Computed values

formula & space group & case & theory & remark & result \\
\hline
Nb & Im-3m & W migration by the vacancy mechanism, path: the lowest for long-range travel, on Nb's site, paired with a vacancy of Nb & PBEsol & this method makes the host too soft in shear; a rival form or path lies close; an unconfirmed saddle; this method missed its lab check & rate of change of the diffusion barrier with equibiaxial tensile strain in the (110) plane, lowest value over orientations -58 meV/%; maximum ∂E$_{m}$/∂ε$_{biax}$ over orientations, (110) plane, tensile strain positive 60 meV/%; strain derivative of the migration barrier for uniaxial stress along [100] (tensile strain positive) 1 meV/% \\
H-terminated Si(100)-(2×1) (one H per dimer atom) & - & band of the umbrella of CH3 bonded to Al (2 modes per cell) at the reacting site after the step Si-H* + AlMe3 → Si-AlMe2* + CH4, cell covering 1.2 square nanometres & PBEsol & not checked against measurements; the product may have lower forms; rough, from few k-points & integrated IR absorption intensity per cell, summed over both in-plane polarisations 20 km/mol \\